Simulation summary

Compound; Case; Method; Remark; Nuclear quadrupole interaction constant C_Q(¹¹⁵In) [MHz]
amorphous InGaZnO4; "In atom (bonded to 6 O; to 5 O without the defect; 2.71 Å from the defect) at interstitial H (charge +1; as a hydroxyl; nearest metals Zn at 2.4 Å, Zn at 2.5 Å, Zn at 2.6 Å, In at 2.7 Å and Zn at 2.9 Å)"; HSE06 on r2SCAN geometries; "such values missed their lab check, which had only other elements; a learned potential made the glass; includes a lasting rearrangement of the glass"; 200
amorphous In-Zn mixed oxide with a molar In-to-Zn ratio of 1:1; In atom (bonded to 5 O at 2.05 to 2.57 Å), defect-free, melt-quenched sample 2; LAK on r2SCAN geometries; "such values missed their lab check, which had only other elements; a learned potential made the glass"; 230